Computed values

Task: estimate the MACE-MPA-0 (machine-learned potential) result for Cu2CoCl4 (space group I-42m).
Answer: minimum optical phonon frequency ω_min at the Γ point (imaginary modes negative) 47.37 1/cm

Q: What does AM05 give for orthorhombic K3SeTaTe3 (space group Cmc21) (Cm chemical order, 39% hetero-pairs) (remark: doubtful: it includes the strain energy of another functional's geometry)?
A: The ΔE vs. R3m order is 1.524 meV/atom.